DFT results

r2SCAN+rVV10 predicts that (C4H4N2)(C2I2) [P-1] has a net magnetization of 0.0 Bohr magnetons per atom.
r2SCAN+rVV10 gives S2Sc4Se [Cmcm] a net magnetization of 0.0 Bohr magnetons per atom.
r2SCAN meta-GGA predicts that Mn5Si3-type Si3Y5 has a modulus of rigidity (G) of 57 GPa and an E of 136 GPa.
DD-r2SCANH with spin-orbit coupling gives Mg2TiSn(SO4)6 [R3] a difference between the lowest direct and fundamental band gaps (E_dir − Eg) in DD-r2SCANH of 0.06 eV.
r2SCAN+rVV10 predicts that the (130) surface of VCr2C2 [Cmcm] has a WF of 4.5 eV.
r2SCAN meta-GGA predicts that La3Ni6Zn5 [Immm] has a B0 of 92 GPa.
HSE06 hybrid DFT predicts that CsCuLu2Se4 [Cmcm] has a calculated direct band gap of 2.07 eV and a calculated Eg^SOC of 1.82 eV.
r2SCAN meta-GGA predicts that BaSi [Cmcm] has a ρ of 4.35 g cm⁻³, a decomposition energy ΔEd (compound minus competing phases) of -30 meV per atom, a cohesive energy of 3.88 eV atom⁻¹ and a DOS at the Fermi level of 0.24 per eV per atom. When BaSi (Cmcm) is measured, the density is 4.433 g/cm³ (X-ray).
r2SCAN meta-GGA gives a (010)-oriented CCuLiO3 surface [Ibca] (remark: may be polar) a γ_surf of 0.7 J/m2.
the study of doping limits (r2SCAN+rVV10, against HSE06's band edges) predicts that chalcopyrite InLiTe2 [I-42d] has an n-type Fermi-level limit below EC of 0.47 eV, a p-type doping limit above the VBM of 0.39 eV and a lower of the n-type and p-type doping limits of 0.39 eV.
r2SCAN meta-GGA gives GaYZn3 [I4mm] a formation energy per atom of -0.5 eV atom⁻¹.
r2SCAN meta-GGA gives Pd2ThZn9 [I4_1/amd] a formation energy per atom of -0.4 eV atom⁻¹.
HSE06 hybrid DFT predicts that Ga2MgN4Si [I-42m] has a calculated bandgap of 4.2 eV.
r2SCAN meta-GGA gives FeGaMn [P4/mmm] an average volume per atom of 13 Å^3/atom.
r2SCAN+rVV10 predicts that Na3Sb3Sn [P2_1/c] has a formation energy per atom of -0.3 eV atom⁻¹.
the study of a defect in HSE06 (with r2SCAN's lattice and size correction) predicts that Li on V's site in scheelite-type ScVO4 [I41/a] has a donor level below the CBM (HSE06) of 2.41 eV, a HSE06 defect acceptor level above the VBM of 1.69 eV and a deepest defect level from the nearest band edge (HSE06) of 1.97 eV.
r2SCAN meta-GGA predicts that a (010)-oriented CoFeZr surface [Imma] has an E_ads(O) from r2SCAN of -2.751 eV.
r2SCANh predicts that Al16As32Ga15Y [I-42m] has an average volume per atom of 23 Å^3/atom.
HSE06 hybrid DFT gives Hf2O6Ti [Pbcn] a calculated bandgap of 5.1 eV.
r2SCAN meta-GGA predicts that a (0001)-oriented Ga2InIr3 surface [P-3m1] has a γ_surf of 1.2 J/m2.
r2SCAN+rVV10 gives the (0001) surface of VZn6 [R-3] a γ_surf of 1.2 J/m2.
r2SCAN meta-GGA predicts that Ca2O8Ti3 [C2/m] has an electron effective mass for density of states calculations of 3.37 m0, a density of states effective mass of holes mdh of 5.52 m0, a closest approach in energy of the next band to the lowest conduction band in the vicinity of the CBM of 0.09 eV, a smallest principal value of the conduction-band effective mass tensor of 1.60 m0, a largest principal value of the conduction-band effective mass tensor of 6.19 m0 and an energy separation between the CBM and the opposite-spin conduction band edge of 0.00 eV.
r2SCAN+rVV10 gives orthorhombic SrSnO3 [Pnma] a ρ of 6.42 g cm⁻³, a decomposition energy ΔEd (compound minus competing phases) of -51 meV per atom and a cohesive energy of 5.32 eV atom⁻¹. Experimentally, it has a density of 6.56 g/cm³ (orthorhombic, powder, X-ray density).
HSEsol gives Mg8Hg8Zn15SnSe32 [P-4] a net magnetization of 0.0 Bohr magnetons per atom.
the study of a defect in HSE06 (with r2SCAN+rVV10's lattice and size correction) predicts that As vacancy in GeAs2 [Pbam] has a ΔE between deepest V_As level and nearest band edge (HSE06) of 0.65 eV and a donor level below the CBM (HSE06) of 1.07 eV.
r2SCAN meta-GGA predicts that Mg2TaN3 [C2/m] has a formation energy per atom of -1.3 eV atom⁻¹.
r2SCAN meta-GGA gives a (001)-oriented O4VZn2 surface [P4_122] a ΔE_ads of undissociated H2 at the r²SCAN level of -0.13 eV.
HSE06 hybrid DFT predicts that HfO3Sr [R-3] has a net magnetization of 0.0 Bohr magnetons per atom.
r2SCAN, against HSE06's band edges gives a Mn_i center in AlCu2GaS4 [I-4] a defect donor level below the conduction band edge of 0.61 eV and a depth of the deepest CTL from the closest band edge of 0.61 eV.
r2SCAN meta-GGA predicts that ordered Rb1.5K0.5O [C2/m] has a formation energy per atom of -1.1 eV atom⁻¹.
HSE06 hybrid DFT predicts that La6O12U [R-3] has a calculated bandgap of 3.7 eV.
r2SCAN+rVV10 predicts that Ba2BiTaO6 [C2/m] has a net magnetization of 0.0 Bohr magnetons per atom.